First-principles data

formula  space group  functional  heat of formation [eV per atom]
SnBr₃  R-3, #148  r²SCAN+rVV10  -0.7
Ca₂Ir₃Si  R-3m, #166  DFT (r2SCAN)  -0.7
LaLu₃IrAu₃  Pm, #6  DFT (r2SCAN)  -0.9
RbF·2H2O  I4mm  r²SCAN+rVV10  -1.5
tantalum dioxychloride (TaO₂Cl)  Imm2, #44  r²SCAN+rVV10  -2.6
Li3NbO4  Pmn21  DFT (PBE)  -2.4
RbTcF₅  P4/mmm, #123  r²SCAN+rVV10  -2.7
Sc₅N₃S₃  Cm, #8  DFT (r2SCAN)  -2.0
MnCoSn  P6₃/mmc, #194  DFT (r2SCAN)  0.0
LiScIr2  Fm-3m  DFT (r2SCAN)  -0.5
Rb2SiBr6  Fm-3m  r²SCAN+rVV10  -1.3
YNi₂Al₃  P6/mmm, #191  DFT (r2SCAN)  -0.7